Computed values

r²SCAN predicts that Ca48SnGe7O64 (Fm-3m) has a magnetic moment of 0.00 μB per atom.
r2SCAN+rVV10 predicts that Hg5Te4Se (I-4) has a magnetic moment of 0.00 μB per atom.